| Compound | System | Functional | Remark | Quadrupole coupling eQVzz/h of ²⁷Al [MHz] | Net spin on the atom (in its Voronoi cell) [electrons] |
|---|---|---|---|---|---|
| wurtzite AlN | W_Al defect, charge -1, spin 2, about Cs symmetry, nucleus: Al with 4 N at 1.85 to 1.91 Å, 2.92 Å from the atom with the most spin, mean of 2 alike | DD-PBE0 on HSE06 geometries | sensitive to the k-mesh | -3.96 | 0.103 |